{"formula": "Bi2In3O8", "sg": "C2/m", "xc": "DFT (r2SCAN)", "electrons per atom (filled shells, In 5p)": 0.7, "band centre from the Fermi level (filled shells, In 5p) [eV]": -3.53, "electrons per atom (filled shells, O 2p)": 4.9, "band centre from the Fermi level (filled shells, O 2p) [eV]": -2.62}
{"formula": "Mg4NiAg", "sg": "P4/mmm, No. 123", "xc": "DFT (r2SCAN)", "electrons per atom (filled shells, Ni 3d)": 9.1, "band centre from the Fermi level (filled shells, Ni 3d) [eV]": -1.52, "electrons per atom (filled shells, Ag 4d)": 9.9, "band centre from the Fermi level (filled shells, Ag 4d) [eV]": -5.51}